Calculated properties

With HSE06, we obtain for W at a substitutional site in elemental silicon (charge 0, spin 1, about Td symmetry, nucleus: Si with 3 Si at 2.36 Å and 1 W at 2.45 Å, 2.45 Å from the atom with the most spin, mean of 4 alike) (remark: the isotropic part lacks core polarization) a principal ²⁹Si hyperfine value (smallest in size) of 32.7 MHz, a principal ²⁹Si hyperfine value (middle in size) of 32.7 MHz and a principal ²⁹Si hyperfine value (largest in size) of 36.5 MHz.